1. SrNiCuZn (R3m), substitutional cobalt impurity at the nickel site, 1 in 8: MACE-MPA-0 (machine-learned potential) substitution energy 0.69 eV
2. rhombohedral BaBiO3 (R-3), substitutional zirconium impurity at the barium site, 1 in 8: DFT (r2SCAN) substitution energy -1.37 eV
3. FePtPdCu (I-4m2), Ag substituting for Pd, 1 in 8: MS-PBEl (remark: doubtful: it includes the strain energy of another functional's geometry) substitution energy 0.89 eV
4. Ca2MgPt4Ge3 (C222), substitutional nickel impurity at the platinum site (site 2 of 3), 1 in 12: DFT (r2SCAN) substitution energy 0.53 eV